Calculated properties

[r2SCAN on HSE06 geometries] HfZrO₄ [Pc, No. 7], Au_Hf center, polar orthorhombic phase, Hf and Zr in alternate (001) planes, charge 0, spin 1/2, about C1 symmetry, nucleus: O with 2 Zr at 2.07 to 2.16 Å and 1 Hf at 2.12 Å, 4.45 Å from the atom with the most spin (remark: in a test radical the isotropic part was over 25% off the all-electron value): Fermi contact hyperfine coupling a_iso of ¹⁷O = -20.9 MHz, anisotropic ¹⁷O hyperfine coupling constant b (A∥ = a + 2b) = -9.03 MHz
[RPBE//r2SCAN+rVV10] O-exchanged, initially bare ZrN(100) (9.5 N nm⁻² replaced), removal of one surface atom as NO(g), 0.84 nm² cell (remark: not checked against measurements; an upper bound): energy cost of removal at the easiest site found, with any ligands abstracted from the surface = 8.30 eV
[r2SCAN] amorphous In-Ga-O with In:Ga = 1:2, H atom (of a hydroxyl; nearest O at 0.976 and 2.05 Å; its O has Ga at 1.92 Å (which has 4 O), In at 2.13 Å (6 O)) at interstitial H (charge +1; as a hydroxyl; nearest metals Ga at 2.5 Å, In at 2.6 Å, Ga at 2.7 Å, Ga at 2.8 Å and In at 3.2 Å) (remark: such values missed their lab check, which had only other elements; a learned potential made the glass): C_Q(²H) = 0.260 MHz, asymmetry parameter of the nuclear quadrupole interaction = 0.08
[r2SCAN+rVV10] H-covered Si(111), reaction SiH3CH3(g) + H* → SiH2CH3* + H2(g) (exchange with a surface group; the two bonds swap partners) at a surface Si atom, 1.15 nm² cell: Si-Si internuclear distance across the new bond in the optimized product structure = 2.35 Å
[r2SCAN+rVV10] β-Si₃N₄(0001) functionalized with NH₂ at 6.0/nm² and NH at 6.0/nm², band of the symmetric Si-N stretch of NH bonded to two Si (mixed with the symmetric Si-O stretch of O bonded to C and Si; one mode per cell) at the reacting site after the step N-H* + SiPh(OMe)3 → N-SiPh(OMe)2* + MeOH, 1.5 nm² cell (remark: such values missed their lab check in r2SCAN+rVV10; the product may have lower forms): harmonic vibrational wavenumber ν̃ = 798 1/cm
[RPBE] BP [F4̄3m, No. 216], in shear on (111) along [1-10], other stresses relaxed: Cauchy shear stress at 21% shear strain = 23.9 GPa, Cauchy shear stress at 24.5% shear strain = 25.6 GPa, Cauchy shear stress at 28% shear strain = 26.6 GPa, Cauchy shear stress at 31.5% shear strain = 27.3 GPa, Cauchy shear stress at 35% shear strain = 27.0 GPa, Cauchy shear stress at 38.5% shear strain = 23.7 GPa
[r2SCAN on HSE06 geometries] bixbyite In₂O₃, Si_In-Mg_In pair, charge +1, spin 1/2, on the In site with 6 O at a mean 2.18 Å and the In site with 6 O at a mean 2.19 Å, about C1 symmetry, nucleus: O with 4 In at 2.13 to 2.23 Å, 2.67 Å from the atom with the most spin (remark: a lower, rearranged state exists): e²qQ/h for ¹⁷O = 0.50 MHz, spin-up minus spin-down electron count in the atom's Voronoi cell = 0.055 electrons
[HSE06 on r2SCAN geometries] amorphous Ga-Zn-O with Ga:Zn = 1:1, Ga atom (neighbours O at 1.80, 1.91, 1.98, 2.03 and 2.09 Å; nearest metal Ga at 2.99 Å; 2.48 Å from the defect) at interstitial H (charge +1; as a hydroxyl; nearest metals Zn at 2.5 Å, Ga at 2.5 Å, Zn at 2.5 Å, Zn at 2.6 Å and Ga at 2.8 Å) (remark: such values missed their lab check; a learned potential made the glass; includes a lasting rearrangement of the glass): ⁷¹Ga quadrupole coupling constant (C_Q) = -13.3 MHz, asymmetry parameter of the nuclear quadrupole interaction = 0.82
[optB88-vdW//rev-vdW-DF2] the reaction HCOOH* → HCOO* + H* on Ru(10-15) precovered with 0.6 cymene per nm², 1.69 nm² cell, cymene: p-cymene (remark: not checked against measurements; an adsorbed state may be short-lived; the search may have missed a lower arrangement of the layer): reaction energy with each species adsorbed separately = -1.39 eV
[CCSD(T) with measured sublimation enthalpies and rev-vdW-DF2's formation energy of the solid] reaction Mo(C₆H₆)₂(g) + 2 SiH₃CH₃(g) → MoSi₂(cr) + 2 C₆H₆(g) + C₂H₄(g) + 4 H₂(g): reaction enthalpy at 298 K = -1.91 eV
[r2SCAN] Sc at the [001] Σ13 (510) symmetric tilt grain boundary in bcc Mo, one solute atom per 0.76 nm² (remark: not checked against measurements): segregation energy to the free surface, referenced to a substitutional solute in bulk Mo, most favourable site on either fracture surface (negative favours segregation) = -1.80 eV
[r2SCAN+rVV10] rock salt-type AlN:Nd (4.17% of cations), stress-free, one quasi-random Al46Nd2N48 cell: mean atomic charge of Al from Bader analysis = 2.54 e, mean atomic charge of Nd from Bader analysis = 1.85 e, mean atomic charge of N from Bader analysis = -2.51 e
[optB88-vdW//rev-vdW-DF2] reaction 5 HfN(s) + Hf(N(CH3)2)3Cp(g) → 2 Hf3N4(s) + 21/4 C(s) + 23/4 CH4(g) (remark: this method missed its lab check, putting depositions too far uphill): reaction energy without zero-point or thermal corrections = -7.21 eV, ΔG at 200 °C with each gas at 1 bar = -10.17 eV, ΔG at 300 °C with each gas at 1 bar = -10.69 eV, ΔG at 400 °C with each gas at 1 bar = -11.20 eV
[PBEsol] diffusion of the interstitial C along the Σ5 (310)[001] symmetric tilt grain boundary in fluorite CoSi2 (remark: not checked against measurements; the defect's lowest form includes an antisite, and might come apart; some host atoms leave their sites in the lowest form): migration barrier along the easiest direction, referenced to bulk = 0.06 eV, migration barrier in the easiest direction minus the bulk's, plus the segregation energy = -1.01 eV
[LAK on r2SCAN geometries] a-InGaZnO₄ at a low density of 5.24 g/cm³, Zn atom (bonded to 4 O; 3.18 Å from the defect) at interstitial H (charge +1; as a hydroxyl; nearest metals Zn at 2.4 Å, Zn at 2.4 Å, Zn at 2.7 Å, In at 2.8 Å and Ga at 2.9 Å) (remark: such values missed their lab check; a learned potential made the glass; includes a lasting rearrangement of the glass): ⁶⁷Zn quadrupole coupling constant (C_Q) = -10.6 MHz
[transition-state theory on RPBE//r2SCAN+rVV10] clean, 2×1-reconstructed three-layer Ge film on Si(001), reaction SiH4(g) → SiH3* + H* (dissociative adsorption) at the two atoms of one dimer (bare Ge and bare Ge), 2.36 nm² cell (remark: r2SCAN+rVV10 missed its lab check on barriers): log10(rate/s⁻¹) per free site from the gas at 1 Torr, 400 °C = -3.5, log10(rate/s⁻¹) per free site from the gas at 1 Torr, 600 °C = -1.8, log10(rate/s⁻¹) per free site from the gas at 1 Torr, 800 °C = -0.7, log10(rate/s⁻¹) per free site from the gas at 1 Torr, 1000 °C = 0.0
[r2SCAN] wurtzite-structure ZnO with 4.17% cation-site occupancy by zirconium and 4.17% charge-compensating metal-site vacancies, stress-free, one quasi-random Zn44Zr2O48 cell, single domain (remark: the same calculation in r2SCAN+rVV10 missed its lab check): piezoelectric modulus d33 = 14.8 pm/V, piezoelectric modulus d31 = -6.9 pm/V, piezoelectric modulus d15 = -13.1 pm/V, d33,f (clamped film, along c) = 6.49 pm/V
[HSE06] C-type Y₂O₃, N_O-Ge_Y pair, in its lowest form at each charge (remark: not checked against measurements): (+/0) level relative to the valence band maximum = 2.10 eV, pressure dependence of the (+1/0) level above EV, d(ET − EV)/dP = -7 meV/GPa, ∂(E_CBM − ε(+1/0))/∂P = 36 meV/GPa
[RPBE//rev-vdW-DF2] cyclo[CHCHCHCHCHCHCHCH] adsorbed on Al/Cu-terminated η2-CuAl(001) (axes b < c < a) (remark: the same calculation in rev-vdW-DF2 missed its lab check): E_ads (negative if bound) = -1.18 eV, formation energy relative to CH₄(g) and H₂(g) = 10.32 eV
[r2SCAN] amorphous In-Ga-Zn oxide (In:Ga:Zn = 3:1:1), In atom (bonded to 5 O; 3.92 Å from the defect) at an O vacancy holding two H (charge +2; as one H on metal and a hydroxyl; the missing O was bonded to 1 In and 2 Ga; nearest metals Ga at 1.9 Å, Ga at 2.2 Å, In at 2.8 Å, In at 3.4 Å and In at 3.5 Å) (remark: not checked against measurements; a learned potential made the glass; without the cell's charged background, about 0.2 eV higher per unit of positive charge; with the core hole its sign may differ): initial-state indium 1s core-electron binding energy minus its mean value in the film without defects = 0.02 eV, initial-state contribution to the In 1s binding energy shift, referenced to the same atom with no defect present = 0.12 eV
[LAK on r2SCAN geometries] a-InGaZnO (In:Ga:Zn = 5:1:6), In atom (bonded to 5 O; 3.37 Å from the defect) at an O vacancy with one H 2.4 Å away (charge -1; as H on metal; the missing O was bonded to 1 In and 2 Zn; the metals nearest to the vacant site are Zn at 1.5 Å, Zn at 1.6 Å, In at 2.4 Å, Zn at 2.8 Å and Zn at 2.9 Å) (remark: such values missed their lab check, which had only other elements; a learned potential made the glass; it may ionize in a larger cell; metals trap two of the electrons, and in HSE06 such forms are almost never as stable as charge +1): ¹¹⁵In C_Q = 273 MHz
[HSE06] one excess H2O in molecular or dissociated (2 OH) form in a-InGaZnO (In/Ga/Zn = 2/1/2), at a site beside a void where it rests at charge 0 as two hydroxyls, with O bonded to Ga at 1.85 Å, Zn at 1.97 Å, and O bonded to Zn at 2.01 Å, In at 2.13 Å, Fermi level at the conduction band minimum, against water vapour (remark: a learned potential made the glass; not checked against measurements, and a related check on crystals missed; without dispersion; one site in one model): formation energy at charge 0 = -0.81 eV
[DD-r2SCAN] rutile GeO₂ [P4₂/mnm, No. 136], Ir_Ge center, net spin 1 μB at charge 0 and 0 μB at charge -1: offset ΔQ of the potential energy curve minima for charge states 0 and -1 = 0.81 amu^½ Å, largest atomic displacement between the 0 and -1 charge states = 0.06 Å
[r2SCAN] HfO₂ [Pca2₁, No. 29], Si_Hf-N_O pair, charge +3, at a 3-fold site of O, C1 symmetry, atom: the defect's N, with 2 O and 1 Si as neighbours: ωE (stiffest axis, all other atoms clamped) = 802 1/cm, single-atom vibrational frequency along the axis of intermediate stiffness with all other atoms frozen = 604 1/cm, lowest principal Einstein frequency of the atom with the rest of the lattice held fixed = 555 1/cm